Calculated properties

* Al1 Mn1 Ni1 W1 (space group #216), applied [001]–[110] shear of +1.5%: vdW-DF-C09 computed band gap 0.0 eV
* Al1 Ba1 Ga1 S4 (space group #125): PET-MAD-S 1.6 (machine-learned potential) mean atomic volume 26 Å3/atom